Computed values

## Zn4Al [R-3m], (0001) slab, 10.9 Å thick
PBEsol results
calculated bandgap energy: 0.00 eV

## Cu2In2Sb [C2/m], (010) slab, 11.5 Å thick
HSE06 results
calculated bandgap energy: 0.00 eV

## Ca4Mg5Sc [P4/mmm], (110) surface, 8.0 Å film
r2SCAN results
calculated bandgap energy: 0.00 eV

## LaCo2Pt3 [Cmmm]
r²SCAN+rVV10 results
calculated bandgap energy: 0.00 eV